a-Al2O3–largely disordered IrZr interface, with 4.5 O/nm² at the interface by r2SCAN with HSE06 band edges (remark: a learned potential made the glass; doubtful) -> Schottky barrier height for holes 4.24 eV
rhombohedral Bi2Se3 (0001) contacted by hexagonal TaSi2 (0001) by r2SCAN+rVV10 with HSE06 band edges (remark: this method failed a lab check: a barrier's change between two metals on one substrate) -> Schottky barrier height for holes 1.18 eV
a-Al2O3–crystalline W3HfN4 interface, with 7 O/nm² at the interface by r2SCAN with HSE06 band edges (remark: a learned potential made the glass; doubtful) -> Schottky barrier height for holes 2.643 eV
a-HfO2–crystalline Hf3MoN4 interface, with 7 O/nm² at the interface by r2SCAN with HSE06 band edges (remark: a learned potential made the glass; doubtful) -> Schottky barrier height for holes 3.13 eV
interface between a-Sc0.9Ti0.1O1.55 and 4H-SiC by r2SCAN with hybrid band edges (remark: a learned potential made the glass) -> hole barrier height 2.221 eV
a-HfO2–crystalline Ti3ScN4 interface by r2SCAN with HSE06 band edges (remark: a learned potential made the glass; doubtful) -> Schottky barrier height for holes 4.399 eV
In (101)/1L BiOBr junction by r2SCAN+rVV10 with HSE06 band edges (remark: this method failed a lab check: a barrier's change between two contacts, against spectra) -> Schottky barrier height for holes 3.513 eV
a-SiO2–IrZr interface by r2SCAN with HSE06 band edges (remark: a learned potential made the glass; doubtful) -> Schottky barrier height for holes 5.651 eV